First-principles data

## NbCo3Si2 (space group P4/mmm)
GGA-PBEsol results
reflectance at 589 nm: 53.16 %
refractive index at 589 nm: 3.492
extinction coefficient at 589 nm: 3.105
refractive index at 193 nm: 2.229
extinction coefficient at 193 nm: 2.285

## Sn2AuAgPd4 (space group P4/nmm)
r²SCAN results
remark: doubtful: two programs disagree under PBEsol
reflectance at 589 nm: 50.40 %
refractive index at 589 nm: 1.389
refractive index at 193 nm: 1.554

## Pd5ZnBi (space group P4/mmm), +1% biaxial strain in the (001) plane
r²SCAN results
reflectance at 589 nm: 65.01 %
refractive index at 589 nm: 2.538
extinction coefficient at 589 nm: 4.062
refractive index at 193 nm: 1.188
extinction coefficient at 193 nm: 1.604

## Al3Ni2Co3Ti2 (space group P4mm), pressure: 6 GPa
r²SCAN results
remark: doubtful: the cells may be in different spin or electronic states, so their differences needn't come from the stated change
reflectance at 589 nm: 43.93 %
refractive index at 589 nm: 3.190
extinction coefficient at 589 nm: 2.281
refractive index at 193 nm: 1.683
extinction coefficient at 193 nm: 2.185

## WBO4 (space group I-4)
r2SCAN-L results
reflectance at 589 nm: 9.105 %
refractive index at 589 nm: 1.858
extinction coefficient at 589 nm: 0.088
refractive index at 193 nm: 1.591
extinction coefficient at 193 nm: 0.939

## In5ReLa (space group P4/mmm)
GGA-PBEsol results
reflectance at 589 nm: 53.58 %
refractive index at 589 nm: 3.793
extinction coefficient at 589 nm: 3.116
refractive index at 193 nm: 0.922
extinction coefficient at 193 nm: 2.472

## Hf4SiC3 (space group P63/mmc)
GGA-PBEsol results
reflectance at 589 nm: 49.41 %
refractive index at 589 nm: 3.158
extinction coefficient at 589 nm: 2.772
refractive index at 193 nm: 1.972
extinction coefficient at 193 nm: 1.696

## GeP2 (space group Pa-3)
TASK results
reflectance at 589 nm: 44.04 %
refractive index at 589 nm: 3.997
extinction coefficient at 589 nm: 1.898
refractive index at 193 nm: 1.659
extinction coefficient at 193 nm: 3.120

## MoCaO3 (space group I4/mcm)
r²SCAN results
reflectance at 589 nm: 72.81 %
refractive index at 589 nm: 0.256
extinction coefficient at 589 nm: 1.480
refractive index at 193 nm: 1.591
extinction coefficient at 193 nm: 0.390

## VTi2Si3C6 (space group P3m1), +1% uniaxial strain along [11-20]
GGA-PBEsol results
reflectance at 589 nm: 42.54 %
refractive index at 589 nm: 4.235
extinction coefficient at 589 nm: 1.441
refractive index at 193 nm: 1.954
extinction coefficient at 193 nm: 1.705

## Al2Cu5 (space group I4/mmm), pressure: 2.5 GPa
MN12-L results
reflectance at 589 nm: 69.83 %
refractive index at 589 nm: 1.155
extinction coefficient at 589 nm: 3.265
refractive index at 193 nm: 1.227
extinction coefficient at 193 nm: 1.859

## Cr3Si-type Mo3Si, (001) biaxial strain, ε = +1.5%
rMS-RPBEl results
reflectance at 589 nm: 59.29 %
refractive index at 589 nm: 4.453
extinction coefficient at 589 nm: 3.744
refractive index at 193 nm: 1.744
extinction coefficient at 193 nm: 2.837

## Sr6CTeCl6 (space group P4/mmm), on the lattice of Ca6CTeCl6
GGA-PBEsol results
reflectance at 589 nm: 11.16 %
refractive index at 589 nm: 1.830
extinction coefficient at 589 nm: 0.481
refractive index at 193 nm: 2.217
extinction coefficient at 193 nm: 0.725

## simple cubic BiBaO3
r²SCAN results
reflectance at 589 nm: 2.000 %
refractive index at 589 nm: 1.312
extinction coefficient at 589 nm: 0.099
refractive index at 193 nm: 2.303
extinction coefficient at 193 nm: 0.905

## LiPd2Sc (space group Fm-3m), same cell size and shape as ScPd2Pb
r²SCAN results
reflectance at 589 nm: 46.38 %
refractive index at 589 nm: 2.155
extinction coefficient at 589 nm: 2.474
refractive index at 193 nm: 0.590
extinction coefficient at 193 nm: 1.731

## ZrIrCuAl (space group F-43m)
HLE17 results
reflectance at 589 nm: 52.00 %
refractive index at 589 nm: 4.000
extinction coefficient at 589 nm: 2.887
refractive index at 193 nm: 1.320
extinction coefficient at 193 nm: 2.538

## Ag4Mg2Ca (space group I4/mmm), same cell size and shape as BaMg2Ag4
GGA-PBEsol results
reflectance at 589 nm: 81.13 %
refractive index at 589 nm: 0.880
extinction coefficient at 589 nm: 3.889
refractive index at 193 nm: 0.679
extinction coefficient at 193 nm: 1.301

## AlRuSr2O6 (space group Fm-3m)
GGA-PBEsol results
remark: not the ground state
reflectance at 589 nm: 33.90 %
refractive index at 589 nm: 2.917
extinction coefficient at 589 nm: 1.520
refractive index at 193 nm: 2.313
extinction coefficient at 193 nm: 0.642

## LuMg5 (space group P4/mmm)
r²SCAN results
reflectance at 589 nm: 76.78 %
refractive index at 589 nm: 1.974
extinction coefficient at 589 nm: 5.016
refractive index at 193 nm: 0.342
extinction coefficient at 193 nm: 1.454

## PbGe2Si5 (space group Pmm2), pressure: 4 GPa
r2SCAN+rVV10 results
reflectance at 589 nm: 42.67 %
refractive index at 193 nm: 0.970
extinction coefficient at 193 nm: 2.760

## AlNi6Ti (space group Pmm2), same cell size and shape as TiCu6Al
MGGAC results
reflectance at 589 nm: 62.36 %
refractive index at 589 nm: 3.419
extinction coefficient at 589 nm: 4.099
refractive index at 193 nm: 1.167
extinction coefficient at 193 nm: 2.043

## Ti2NbZr3Ge4 (space group Amm2)
GGA-PBEsol results
reflectance at 589 nm: 50.81 %
refractive index at 589 nm: 3.478
extinction coefficient at 589 nm: 2.869
refractive index at 193 nm: 2.020
extinction coefficient at 193 nm: 2.833

## FeMo2B2 (space group P4/mbm)
mBEEF results
reflectance at 589 nm: 57.24 %
refractive index at 589 nm: 3.523
extinction coefficient at 589 nm: 3.536
refractive index at 193 nm: 1.890
extinction coefficient at 193 nm: 2.619

## CuPd2Pt3 (space group P-3m1), pressure: 9 GPa
r²SCAN results
reflectance at 589 nm: 73.75 %
refractive index at 589 nm: 1.976
extinction coefficient at 589 nm: 4.610
refractive index at 193 nm: 1.270
extinction coefficient at 193 nm: 1.486

## rock-salt SnTe, uniaxial ε_[111] = +1.5%, ε_⊥ = 0
GGA-PBEsol results
reflectance at 589 nm: 72.94 %
refractive index at 589 nm: 3.208
extinction coefficient at 589 nm: 5.452
refractive index at 193 nm: 1.474
extinction coefficient at 193 nm: 2.122
expt.: unstrained SnTe (Fm-3m): refractive index = 6.5

## Al3In3As5Sb (space group P3m1)
r²SCAN results
reflectance at 589 nm: 34.16 %
refractive index at 589 nm: 3.773
extinction coefficient at 589 nm: 0.375
refractive index at 193 nm: 1.175
extinction coefficient at 193 nm: 2.499

## MgZn5SiO8 (space group Immm), on the lattice of Zn5CdSiO8
HSE06+BSE results
reflectance at 589 nm: 11.71 %
refractive index at 589 nm: 2.041

## Ga3ZnPt4Y2 (space group P-4m2)
r²SCAN results
reflectance at 589 nm: 61.51 %
refractive index at 589 nm: 1.901
extinction coefficient at 589 nm: 3.367
extinction coefficient at 193 nm: 1.816

## Al2ScC6 (space group P6/mmm), same cell size and shape as ScAl2B6
GGA-PBEsol results
reflectance at 589 nm: 74.95 %
refractive index at 589 nm: 2.593
extinction coefficient at 589 nm: 5.338
refractive index at 193 nm: 1.436
extinction coefficient at 193 nm: 2.200

## H6MnO3F3 (space group R3m)
r²SCAN results
reflectance at 589 nm: 2.944 %
refractive index at 589 nm: 1.414
extinction coefficient at 589 nm: 0.007
refractive index at 193 nm: 1.446
extinction coefficient at 193 nm: 0.319

## BiAuOS (space group Cmme)
GGA-PBEsol results
reflectance at 589 nm: 39.14 %
refractive index at 589 nm: 3.952
extinction coefficient at 589 nm: 1.204
refractive index at 193 nm: 1.427
extinction coefficient at 193 nm: 2.094

## Al5Ni4Ti (space group P4/mmm), (001) biaxial strain, ε = +1%
r²SCAN results
reflectance at 589 nm: 50.02 %
refractive index at 589 nm: 2.370
extinction coefficient at 589 nm: 2.759
refractive index at 193 nm: 1.714
extinction coefficient at 193 nm: 2.317